Computed values

crystal, symmetry, method, result
YB, P6/mmm, r2SCAN+rVV10, crystal density 4.81 g cm⁻³; E_coh 5.73 eV/atom; density of states at the Fermi level 0.643 per eV per atom
Mn₄FeCoAs₄, I222, DFT (r2SCAN), crystal density 5.52 g cm⁻³; E_hull (compound itself excluded from the hull) 191 meV per atom; E_coh 3.59 eV/atom; density of states at the Fermi level 0.26 per eV per atom
CdCN₂, P6₃/mmc, r2SCAN+D4, crystal density 4.85 g cm⁻³; E_hull (compound itself excluded from the hull) -27 meV per atom
SrFe₂Al₄Si₂, P4/mmm, DFT (r2SCAN), crystal density 4.14 g cm⁻³; E_hull (compound itself excluded from the hull) 102 meV per atom; E_coh 4.10 eV/atom; density of states at the Fermi level 0.36 per eV per atom